DFT results

Ge3Si2C in P3m1, (11-20) surface, 7.4 Å film | PBE+D3 | ionization energy: 4.66 eV